Computed values

Compound; Space group; Case; Functional; Remark; Result
γ-orthorhombic B; -; electrons; HSE06 with spin–orbit coupling; -; "Seebeck coefficient at 300 K (doping 1e+18 per cm³) -564 μV/K; Seebeck coefficient at 300 K (doping 1e+19 per cm³) -367 μV/K; Seebeck coefficient at 300 K (doping 1e+20 per cm³) -182 μV/K; Seebeck coefficient at 300 K (doping 1e+21 per cm³) -51 μV/K"
InAlSnF6; Cm; -; r2SCAN+rVV10 and r2SCAN; -; "largest clamped film e31f 0.43 C/m²; largest harvesting figure 1.7 GPa"
orthorhombic AuAlTe₂; Ibam; -; r2SCAN+rVV10; -; "rms displacement along one axis at 298 K (Au) 0.181 Å; rms displacement along one axis at 298 K (Al) 0.126 Å; rms displacement along one axis at 298 K (Te) 0.125 Å"
monoclinic Rb₃VO(CO₃)(O₂)₂; Cm; electrons; r2SCAN with spin–orbit coupling; The electrons are so heavy that they may hop rather than move in bands, which the calculation assumes; "highest power factor over relaxation time (300 K) 3.5 ×10¹⁰ W/(m K² s); highest power factor over relaxation time (600 K) 2.5 ×10¹⁰ W/(m K² s); highest power factor over relaxation time (900 K) 1.8 ×10¹⁰ W/(m K² s)"
rhombohedral Ag₈SF₆; R3̄; electrons; HSE06 with spin–orbit coupling; -; "Seebeck coefficient at 900 K (doping 1e+18 per cm³) -510 μV/K; Seebeck coefficient at 900 K (doping 1e+19 per cm³) -324 μV/K; Seebeck coefficient at 900 K (doping 1e+20 per cm³) -146 μV/K"
rhombohedral CdAl₄Sb₄S; R3m; -; HSE06 with spin–orbit coupling; -; "undoped Seebeck coefficient (600 K) -273 μV/K; undoped Seebeck coefficient (900 K) -218 μV/K"
cubic Co₂MnGe; Fm3̄m; at a temperature of 600 K; r2SCAN; -; "frequency below which heat is carried (50%) 152 cm-1; frequency below which heat is carried (90%) 224 cm-1"
cubic BaNbO₃; -; -; r2SCAN; -; phonon-limited resistivity at 300 K 9.9 μΩ cm
rhombohedral TiVO₃; R3c; -; r2SCAN+U and HSE06; -; "elastic constant (C11) 305 GPa; elastic constant (C12) 138 GPa; elastic constant (C13) 146 GPa; elastic constant (C33) 290 GPa; elastic constant (C44) 87.5 GPa; elastic constant (C14) -4.0 GPa"
tetragonal AgAl₃As₂Te₂; P4̄m2; -; r2SCAN and r2SCAN+rVV10; -; static permittivity 9.8
orthorhombic Rb₂S₂; Immm; -; r2SCAN+rVV10 and r2SCAN; -; mean longitudinal polar phonon 22 meV
hexagonal AuAlS₂; P6₃/mmc; at a temperature of 300 K; r2SCAN; -; "frequency below which heat is carried in 100 nm grains (50%) 100 cm-1; frequency below which heat is carried in 100 nm grains (90%) 239 cm-1"